First-principles data

Formula; Symmetry; System; Functional; Remark; Result
FeCo3B4; Cm, no. 8; -; PBEsol; -; "energy of mixing from FeB and CoB in the Cmcm structure 5.848 meV/atom; Poisson's ratio (Hill average) 0.297; longitudinal speed of sound in a polycrystal 8.324 km/s; transverse speed of sound in a polycrystal 4.476 km/s; elastic Debye temperature 757.1 K"
GaAl4As4Sb; F222; B substituting for Al (next to 2 As and 2 Sb), 1 in 12; TASK; -; "calculated widest gap near the Fermi level 1.676 eV; calculated gap between filled and empty levels 1.676 eV"
Ba2MnZn2As2O2; I4/mmm, no. 139; neutral vacant Zn site, 36 atoms/cell; PBEsol+DMFT; -; "largest lasting moment of a d shell in the paramagnet 4.636 μB; largest instantaneous moment of a d shell 4.674 μB"
RbPbSbCl6; P312, no. 149; neutral Pb-on-Cl antisite, 27 atoms/cell; r2SCAN; -; "net spin moment of the cell 0.999 μB; largest spin moment on one atom 0.314 μB"
Pt2Ge; P31m; -; PBEsol; -; density of states within about 0.4 eV of the Fermi level 0.225 states/eV per atom
HfTi3Rh4Si4; Pm; -; r2SCAN; -; formation energy -1.05 eV per atom
AgNb3O8; Cm, no. 8; S-for-O substitution (site 7 of 8), doped with 4.17% sulfur; optB86b-vdW; -; "calculated widest gap near the Fermi level 1.867 eV; calculated gap between filled and empty levels 1.867 eV"
CrAl8; I4/mmm; (001) surface, 7.8 Å film; PBEsol+DMFT; -; "largest lasting moment of a d shell in the paramagnet 4.076 μB; largest instantaneous moment of a d shell 4.201 μB"
MgSc4Ir2Cu; R-3m, no. 166; neutral vacant Ir site, 32 atoms/cell; HSE06; -; density of states within about 0.4 eV of the Fermi level 0.521 states/eV per atom
VPO5; -; 2D sheet; LDA; -; ionization potential 7.99 eV
NiNb2S4Se2; C2/m; -; rVV10; -; bulk modulus 43 GPa
Au5Zn2Ga2; -; (001) slab, film thickness ~10 Å, plane indexed on the ordered lattice; HSE06; -; calculated band gap 0.00 eV
GaAl2N2P(11-20); P3m1, no. 156; film thickness 5.0 Å; HSE06; -; ionization potential 5.57 eV
Po(11-20); R-3m, no. 166; film thickness 11.9 Å; HSE12; doubtful: it includes the strain energy of another functional's geometry; surface energy 0.40 J/m²
RbNaPtF6; P312, no. 149; neutral Na self-interstitial, 27 atoms/cell; PBEsol; -; "net spin moment of the cell 1 μB; largest spin moment on one atom 0.204 μB"
Tl2TiFCl4; P4/mmm, no. 123; -; PBEsol; -; "density of states within about 0.4 eV of the Fermi level 0.381 states/eV per atom; spin polarisation near the Fermi level 97.87 %; largest spin moment on one atom 0.722 μB"